Simulation summary

compound, case, method, distance between the Mo-Mo neighbours that the load stretches most (at 0% strain) [Å], centre-to-nearest-nucleus radius of the biggest void at 0% elongation [Å]
B solute occupying an interstice in the Σ3 (111)/[1-10] symmetric tilt GB of bcc Mo, "30-site bicrystal (narrowest width 4.5 Å, GBs 14 Å apart) with one B per 0.17 nm² of GB, stretched normal to the GB plane at 0 K with the lateral cell vectors frozen, strain defined with respect to the clean GB cell's length", DFT (r2SCAN), 2.94, 1.8